Calculations on the etch step (*Si)3SiBr + HBr(g) → (*Si)2SiBr2 + *SiH (HBr breaking the Si-Si back bond) on H-terminated Si(111) (one H per surface Si atom) (periodic slab with a lateral area of 1.15 nm²) with transition-state theory on RPBE//r2SCAN+rVV10 (remark: r2SCAN+rVV10 missed its lab check on barriers; a higher saddle may lie on the way; a lower path may exist; other bonds change too) yield a log10 of the rate of crossing the barrier in s⁻¹ (from the gas at 1 Torr, per free site, 25 °C) of -36.7, a log10 of the rate of crossing the barrier in s⁻¹ (from the gas at 1 Torr, per free site, 250 °C) of -19.8 and a log10 of the rate of crossing the barrier in s⁻¹ (from the gas at 1 Torr, per free site, 600 °C) of -10.8. Calculations on the etch step (*O)SiF3 + HF(g) → *OH + SiF4(g) (HF breaking the last Si-O back bond, with a neighbouring group of the surface as the proton's relay; once the site has reacted with 1 HF) on α-quartz SiO2(0001) with 9.7 geminal silanols per nm² (1.44 nm² cell) with transition-state theory on ωB97M-V//r2SCAN+rVV10 with a CCSD(T) cluster correction (remark: r2SCAN+rVV10 missed its lab check on barriers; a higher saddle may lie on the way) yield a log10 of the rate of crossing the barrier in s⁻¹ (from the gas at 1 Torr, per free site, 25 °C) of -10.3, a log10 of the rate of crossing the barrier in s⁻¹ (from the gas at 1 Torr, per free site, 250 °C) of -5.4, a log10 of the rate of crossing the barrier in s⁻¹ (from the gas at 1 Torr, per free site, 600 °C) of -2.7, a log10 of the rate constant of crossing the barrier in s⁻¹ (from the adsorbed state, 25 °C) of -7.5, a log10 of the rate constant of crossing the barrier in s⁻¹ (from the adsorbed state, 250 °C) of 0.6 and a log10 of the rate constant of crossing the barrier in s⁻¹ (from the adsorbed state, 600 °C) of 4.9.